Simulation summary

According to LDA + Landauer transport, Mn substituting for Al at the Σ5 (210)[001] symmetric tilt grain boundary in CsCl-type NiAl (1.36 solute atoms per nm²) (remark: the same calculation in r2SCAN missed its lab check on pure metals' clean boundaries; what a magnetic solute adds depends strongly on the functional; may not be converged) has a specific resistance added to the clean boundary's of 0.053 fΩ m², a specific resistance of 0.826 fΩ m², a mean electron reflection probability of 45.8 % and a Landauer conductance per area of 0.5549 ×10¹⁵ S/m².
At the HISS level, an N dangling bond (backed by two Si) near the interface of Si3N4 on Si(001) (3.0 Å into the amorphous Si3N4 from interface 1, total charge 0, reaction: N-H + H′2 → N-H′ + HH′) (remark: one path at one site in one model; not checked against measurements) shows a forward barrier of 2.20 eV.
At the RPBE level, an isolated B adatom on the bare TaC(100) surface (remark: the same calculation in r2SCAN+rVV10 missed its lab check on barriers) shows a hopping diffusion barrier in the easiest direction of 0.440 eV.
At the r2SCAN on HSE06 geometries level, Hf substituting for Zr next to N substituting for O (Hf(Zr)–N(O)) in monoclinic zirconia (charge 0, spin 1/2, on the O site with 3 Zr at a mean 2.09 Å, about C1 symmetry, nucleus: Zr with 6 O at 2.07 to 2.28 Å and 1 N at 2.12 Å, 2.12 Å from the atom with the most spin) (remark: this charge is never the stable one; the isotropic part lacks core polarization; in a test radical the isotropic part was over 25% off the all-electron value) shows an axial ⁹¹Zr hyperfine coupling b (A∥ = a + 2b) of -1.75 MHz.
At the r2SCAN+rVV10 level, the band of the rock of CH3 bonded to Si (mixed with the antisymmetric Si-C stretch of CH3 bonded to Si; the 2nd highest in wavenumber of 3 such; 2 modes per cell) at the reacting site after the step SiHMe3 → SiMe3* + H* on bare Ir(111) (1.0 nm² cell) (remark: such values missed their lab check in r2SCAN+rVV10; the product may have lower forms) shows a harmonic wavenumber (intensity-weighted mean) of 729 cm-1.
At the r2SCAN level, an O atom (neighbours In at 2.15 Å (which has 6 O), In at 2.17 Å (4 O), In at 2.18 Å (6 O), In at 2.24 Å (5 O); 2.6 Å from the defect) at an O vacancy with one H 2.1 Å away (charge -1; as H on metal; the missing O was bonded to 3 In; the metals nearest to the vacant site are In at 1.6 Å, In at 1.8 Å, In at 2.1 Å, In at 3.6 Å and In at 3.8 Å) in am-In2O3 (remark: not checked against measurements; a learned potential made the glass; it may ionize in a larger cell; metals trap two of the electrons, and in HSE06 such forms are almost never as stable as charge +1; without the cell's charged background, about 0.2 eV higher per unit of positive charge; with the core hole its sign may differ) shows an initial-state O 1s binding-energy shift (relative to its element's mean in the defect-free film) of 0.52 eV and an initial-state O 1s binding-energy shift (relative to the same atom without the defect) of -0.30 eV.
At the PBEsol level, the band of the antisymmetric Si-C stretch of CH3 bonded to Si (mixed with the rock of CH3 bonded to Si; 2 modes per cell) at the reacting site after the step Ge-H* + SiMe3(NMe2) → Ge-SiMe3* + HNMe2 on 2×1-reconstructed (100) face of germanium with one hydrogen atom chemisorbed on every dimer atom (1.3 nm² cell) (remark: the product may have lower forms) shows a harmonic wavenumber (intensity-weighted mean) of 671 cm-1.
At the DD-PBE0 on HSE06 geometries level, In substituting for Ga next to Mn substituting for Ga (In(Ga)–Mn(Ga)) in gallium nitride (charge -1, spin 5/2, about Cs symmetry, nucleus: In with 4 N at 2.08 to 2.11 Å, part of the defect, 3.21 Å from the atom with the most spin) (remark: the isotropic part lacks core polarization) shows an isotropic ¹¹⁵In hyperfine coupling a of 9.37 MHz and an axial ¹¹⁵In hyperfine coupling b (A∥ = a + 2b) of 0.65 MHz.
At the r2SCAN ΔSCF on r2SCAN+rVV10 geometries level, a C atom (in C3H9Si; bonded to 3 H and Si; one of 2 alike) of the adsorbed product of the step SiMe3(NMe2) → SiMe3* + NMe2* on bare Re(0001) (coverage 0.95 per nm²) (remark: its lab check passed, but had no case like this; the product may have lower forms) shows a core-level C 1s binding energy (from the Fermi level, calibrated to one measured line) of 283.72 eV.
At the B2GP-PLYP-D3(BJ)//ωB97X-D3(BJ) level, the gas-phase dissociative electron attachment e⁻ + SeH(OSiMe3) → SeH⁻ + OSiMe3 (remark: not checked against measurements) shows a thermochemical threshold energy at 0 K of 0.65 eV.
According to r2SCAN, an O atom (bonded to 1 In and 3 Zn; 2.77 Å from the defect) at interstitial H (charge -1; as H on metal; nearest metals In at 1.8 Å, In at 1.9 Å, Zn at 2.9 Å, Zn at 3.0 Å and Zn at 3.2 Å) in a-In-Zn-O (cation ratio In:Zn = 1:1) (remark: not checked against measurements; a learned potential made the glass; usually not the lowest form at this charge; without the cell's charged background, about 0.2 eV higher per unit of positive charge; with the core hole its sign may differ) has an initial-state O 1s binding-energy shift (relative to its element's mean in the defect-free film) of -0.10 eV and an initial-state O 1s binding-energy shift (relative to the same atom without the defect) of -0.24 eV.
At the r2SCAN-D4//ωB97X-D3(BJ) level, the exchange reaction ZrH2F2(g) + SiH4(g) → ZrH3F(g) + SiH3F(g) (remark: not checked against measurements; the saddle lies below the separated products) shows an activation enthalpy at 298 K (from separated reactants, singlet path) of 92.2 kJ/mol.
At the HSE06 + one-dimensional multiphonon theory level, Mn substituting for Ti (Mn(Ti)) in antiferrodistortive strontium titanate (net spin 3 μB at charge 0 and 4 μB at charge -1) (remark: the carrier changes its orbital on the way; depends on the cell's size; may include a distortion of the host itself; other routes probably dominate; such values missed their lab check badly, and real capture can be far faster) shows a direct multiphonon capture cross-section at 300 K (hole capture at charge -1) of 1.1e-17 cm², a direct multiphonon capture cross-section at 150 K (hole capture at charge -1) of 9.1e-18 cm², a direct multiphonon capture cross-section at 450 K (hole capture at charge -1) of 1.8e-17 cm², a direct multiphonon capture coefficient at 300 K (hole capture at charge -1) of 7.5e-11 cm³/s and an activation energy of the capture cross-section near 300 K (hole capture at charge -1) of 0.02 eV.
At the rev-vdW-DF2//r2SCAN+rVV10 level, the reaction CH3* + H* → CH4(g) (recombinative desorption) at two bonded surface atoms (Ga-CH3 and N-H) on otherwise clean GaN(10-10) surface with a lone Mg atom in the nearest same-kind top site that isn't bonded to the site (1.32 nm² cell) (remark: r2SCAN+rVV10 missed its lab check on barriers) shows an activation barrier of 2.23 eV and a reverse barrier (from the adsorbed products) of 1.07 eV.
At the r2SCAN molecular dynamics level, the recoil ejection of CuCl from the surface of initially bare Cu(111), then modified (added Cl: 6.1 per nm²) (kick along the outward normal to the group CuCl as a whole with ligands that it shared with its neighbours, which has 9 Cu-Cu and 2 Cl-Cu bonds to the surface and whose Cu lies 1.86 Å below the highest atom, 0.66 nm² cell at 0 K, one trajectory after a recoil of 6.766 eV) shows a kinetic energy of the CuCl along the normal (at 125.63 fs) of 2.47 eV, a kinetic energy of the CuCl along the normal (at 147.58 fs) of 2.11 eV, a kinetic energy of the CuCl along the normal (at 176.81 fs) of 1.62 eV, a kinetic energy of the CuCl along the normal (at 203.26 fs) of 1.11 eV, a kinetic energy of the CuCl along the normal (at 243.45 fs) of 0.67 eV and a kinetic energy of the CuCl along the normal (at 292.35 fs) of 0.48 eV.
According to LAK on r2SCAN geometries, an In atom (bonded to 5 O at 2.11 to 2.25 Å) in amorphous InGaZnO_x (In/Ga/Zn molar ratio 2/1/3) (defect-free, quenched sample 4) (remark: such values missed their lab check, which had only other elements; a learned potential made the glass) has a quadrupole coupling C_Q of ¹¹⁵In of 205 MHz.
According to G0W0@ωB97X-D3(BJ)//ωB97X-D3(BJ), gaseous Ti(NEtMe)2 (name: bis(ethylmethylamido)titanium) (remark: not checked against measurements) has a binding energy of occupied level 7 (counted from the highest, with levels of like energy grouped) of 12.4 eV, a binding energy of occupied level 8 (counted from the highest, with levels of like energy grouped) of 12.4 eV, a binding energy of occupied level 9 (counted from the highest, with levels of like energy grouped) of 13.0 eV, a binding energy of occupied level 10 (counted from the highest, with levels of like energy grouped) of 13.7 eV, a binding energy of occupied level 11 (counted from the highest, with levels of like energy grouped) of 13.9 eV and a binding energy of occupied level 12 (counted from the highest, with levels of like energy grouped) of 14.3 eV.
At the r2SCAN molecular dynamics level, the recoil ejection of HfCl from the surface of rearranged form of bare monoclinic HfO2(001), then modified (O replaced by 2 Cl: 5.7 per nm²) (kick along the outward normal to the group HfCl as a whole, which has 2 Hf-O and 3 Hf-Cl bonds to the surface and whose Hf lies 2.26 Å below the highest atom, 1.06 nm² cell at 0 K, one trajectory after a recoil of 10.42 eV) (remark: may be off, as the trajectory didn't conserve energy well) shows a gain in potential energy (at 344.74 fs) of 7.20 eV, a gain in potential energy (at 553.18 fs) of 8.32 eV, a gain in potential energy (at 734.17 fs) of 7.68 eV, a gain in potential energy (at 863.11 fs) of 7.96 eV and a gain in potential energy (at 960.09 fs) of 8.10 eV.
At the PBEsol ΔSCF on r2SCAN+rVV10 geometries level, a C atom (in C2H5; bonded to 3 H and C) of the adsorbed product of the step ZnEt2 → ZnEt* + Et* on clean Ni(111) (coverage 1.20 per nm²) (remark: its lab check passed, but had no case like this; the product may have lower forms) shows a core-level C 1s binding energy (from the Fermi level, calibrated to one measured line) of 284.23 eV.
According to r2SCAN-D4/SMD//B3LYP-D4, HF2⁻-induced splitting of the B–O bond in the borosilicate glass model B(OH)2-OSi(OH)3 under aqueous conditions (1 further explicit water, etchant at 1 mol/L, associative path) (remark: this method missed its lab check; with so few waters the barrier may be far off) has a Gibbs energy barrier at 25 °C (largest rise from the reactants or any minimum reached first) of 45.2 kJ/mol and a log10 of the Eyring rate per bond in s⁻¹ (25 °C, 1 mol/L of etchant) of 4.9.
At the DD-PBE0 on HSE06 geometries level, Na on Al's site in wurtzite AlN (P63mc) (charge -1, spin 1/2, about Cs symmetry, nucleus: Al with 4 N at 1.88 to 1.90 Å, 4.57 Å from the atom with the most spin, mean of 2 alike) shows a quadrupole coupling eQVzz/h of ²⁷Al of -2.32 MHz and a net spin on the atom (in its Voronoi cell) of 0.004 electrons.
According to ωB97M-V/SMD//B3LYP-D4, Si–C bond cleavage by aqueous F⁻ in the low-k organosilicate cluster model SiF3-CH3 (6 further explicit waters, etchant at 1 mol/L, associative path) (remark: this method missed its lab check) has a Gibbs energy barrier at 25 °C (largest rise from the reactants or any minimum reached first) of 123.3 kJ/mol, a log10 of the Eyring rate per bond in s⁻¹ (25 °C, 1 mol/L of etchant) of -8.8 and a log10 of the second-order Eyring rate constant per bond in L mol⁻¹ s⁻¹ (25 °C, dilute limit) of -7.1.
At the r2SCAN+rVV10 level, zinc blende Al0.67Sc0.33N co-doped with 8.33% Zn and 8.33% Hf on the cation sites (stress-free, one quasi-random Al24Sc16Hf4Zn4N48 cell) shows a mean Bader charge of Al of 2.48 e, a mean Bader charge of Sc of 1.86 e, a mean Bader charge of Zn of 1.05 e, a mean Bader charge of Hf of 2.27 e and a mean Bader charge of N of -2.14 e.
At the r2SCAN on HSE06 geometries level, Hf substituting for Al next to a vacant Al site (Hf(Al)–Va(Al)) in theta-alumina (charge 0, spin 1, on the Al site with 4 O at a mean 1.77 Å and the Al site with 4 O at a mean 1.77 Å, about Cs symmetry, nucleus: Al with 6 O at 1.86 to 2.02 Å, 1.89 Å from the atom with the most spin, mean of 2 alike) (remark: the ground state is unsure; the isotropic part lacks core polarization) shows an isotropic ²⁷Al hyperfine coupling a of -11.0 MHz and an axial ²⁷Al hyperfine coupling b (A∥ = a + 2b) of 0.47 MHz.